First-principles data

When an isolated pair of neutral V and Zn atoms (lowest electronic state found, head-on collision, by centre-of-mass energy) is calculated with scalar-relativistic CCSD(T) (remark: not checked against measurements), the closest-approach distance at 1000 eV is 0.523 Å and the closest-approach distance at 3000 eV is 0.3648 Å.
We ran transition-state theory on rev-vdW-DF2//r2SCAN+rVV10 on the reaction [C2H3O2]* + Ru(tmm)(CO)3 → [C2H3O2]Ru(tmm)(CO)2* + CO (Ru(tmm)(CO)3 = tricarbonyl(trimethylenemethane)ruthenium) at a full inhibitor layer of acetic acid (bound by AcOH → C2H3O2* + ½ H2; 7.4 per nm²) on bare W(110) (1.48 nm² cell, gas at 10 Pa) (remark: not checked against measurements; an unconfirmed saddle; with estimated vibrations) and found that its log10 of the net rate per site in s⁻¹ at 150 °C, for this reaction in the absence of competing ones is -19.0, its log10 of the net rate per site in s⁻¹ at 250 °C, for this reaction in the absence of competing ones is -16.0 and its log10 of the net rate per site in s⁻¹ at 350 °C, for this reaction in the absence of competing ones is -13.9.
When a Zn atom (bonded to 4 O; 2.78 Å from the defect) at interstitial H (charge +1; as a hydroxyl; nearest metals In at 2.5 Å, In at 2.7 Å, In at 2.7 Å, Zn at 2.8 Å and Zn at 3.0 Å) in amorphous In-Ga-Zn oxide (In:Ga:Zn = 5:1:6) is calculated with LAK on r2SCAN geometries (remark: such values missed their lab check; a learned potential made the glass), the ⁶⁷Zn quadrupolar coupling constant C_Q is 24.3 MHz.
We ran BEEF-vdW on rescaled rev-vdW-DF2 geometries on the Al3Ti(110) slab with one Hf atom substituted at the Ti site 1.3 Å below its Al-terminated surface (remark: the same calculation in rev-vdW-DF2 missed its lab check on pure metals; reference state: run without spin, though it may be magnetic) and found that its segregation energy relative to the equivalent site 4.0 Å below the surface (negative if this site is favored) is -0.01 eV.
When the reaction [C2H5S]* + MoO2Cl2 → Cl* + [C2H5S]MoO2Cl* at a full inhibitor layer of ethanethiol (bound by EtSH → C2H5S* + ½ H2; 5.9 per nm²) on clean Mo(110) (supercell area 1.54 nm², p_gas = 10 Pa) is calculated with transition-state theory on r2SCAN+rVV10 (remark: not checked against measurements; from a constrained structure, not a true saddle; its electronic state is in doubt; the adsorbed precursor is ionized, so this holds only at about one per cell; the product can fall back, so it assumes a further step that takes 1 s; the top may be a constrained point on the way into the layer; with estimated vibrations), the log10 of the net rate per site in s⁻¹ at 250 °C, for this reaction in the absence of competing ones is -3.4, the log10 of the net rate per site in s⁻¹ at 400 °C, for this reaction in the absence of competing ones is -5.2 and the log10 of the net rate per site in s⁻¹ at 550 °C, for this reaction in the absence of competing ones is -6.8.
We ran r2SCAN+rVV10 on the band of the C-C stretch of CH bonded to two C (mixed with the bend of CH bonded to two C; skeletal bend at Si bonded to C and three O; the 3rd highest in wavenumber of 4 such; one mode per cell) at the reacting site after the step O-H* + SiPh(OMe)3 → O-SiPh(OMe)2* + MeOH on amorphous SiO2 with 4.1 OH/nm² (1.5 nm² supercell) (remark: one small patch, and a learned potential made the glass; the product may have lower forms) and found that its d_avg of the bonds involved in the stretching mode is 1.400 Å, its Cartesian interatomic force constant along the bond is 30.6 eV/Å² and its relative contribution of the named vibration to the band is 55 %.
We ran transition-state theory on optB88-vdW//r2SCAN+rVV10 on the reaction [C3H4F3S]* + MoO2Cl2 → Cl* + [C3H4F3S]MoO2Cl at a full inhibitor layer of CF3C2H4SH (bound by CF3C2H4SH + NH2* → C3H4SF3* + NH3; 3.4 per nm²) on non-crystalline Si3N4 with 4.3 surface NH2 and 4.3 surface NH per square nanometer (supercell area 1.16 nm², p_gas = 10 Pa) (remark: not checked against measurements; from a constrained structure, not a true saddle; its edge-sharing tetrahedra may be unusually reactive; one patch of a glass that a learned potential made; the slab has a lower form; the true top may be higher; with estimated vibrations) and found that its log10 of the net rate per site in s⁻¹ at 250 °C, for this reaction in the absence of competing ones is 1.2, its log10 of the net rate per site in s⁻¹ at 400 °C, for this reaction in the absence of competing ones is 1.0 and its log10 of the net rate per site in s⁻¹ at 550 °C, for this reaction in the absence of competing ones is 0.8.
We ran HSE06 on O vacancy near the amorphous HfO2/amorphous In3GaZn2O8 interface (0.5 Å into the amorphous In3GaZn2O8 from interface 1, total charge +1, reaction: H in the O vacancy → the vacancy + H on a nearby anion) (remark: one path at one site in one model; not checked against measurements) and found that its activation energy of the forward reaction is 1.41 eV.
When the reaction O-H* + HfCl4 → O-HfCl3* + HCl at a full inhibitor layer of butylphosphonic acid (bound by BuPO3H2 + OH* → PC4H10O3* + H2O; 4.7 per nm²), less one molecule per cell, on amorphous Ta2O5 with 4.7 OH/nm² (1.27 nm² surface unit cell) is calculated with optB88-vdW//r2SCAN+rVV10 (remark: not checked against measurements; one patch of a glass that a learned potential made; the reference layer relaxed to a lower form; the slab has a lower form), the energy of the separated products relative to the separated reactants is 0.47 eV.
We ran r2SCAN on W on Al's site in θ-CuAl2 (I4/mcm) (remark: not checked against measurements) and found that its P_min, lowest principal value of the elastic dipole tensor Pij (P > 0 for expansion) is -3.4 eV, its intermediate eigenvalue of the elastic dipole tensor (positive for lattice expansion) is -1.7 eV and its P1 (elastic dipole principal values ordered P1 ≥ P2 ≥ P3, positive for dilatation of the crystal) is -0.5 eV.
When interstitial O in amorphous Ga-Zn oxide (Ga:Zn = 5:1) (at a site where it rests at charge 0 as a peroxide ion, with O bonded to Ga at 2.00 Å, Zn at 2.32 Å, and O bonded to Ga at 1.89 Å, Ga at 1.93 Å) is calculated with HSE06 (remark: a learned potential made the glass; not checked against measurements, and a related check on crystals missed; one site in one model), the (0/2-) defect level above the top of the valence band is 1.62 eV.
When I atom loss from gaseous InH2I to form InH2 is calculated with PBE0-D3(BJ)//ωB97X-D3(BJ) (remark: not checked against measurements), the bond dissociation energy (BDE) at 0 K is 3.06 eV.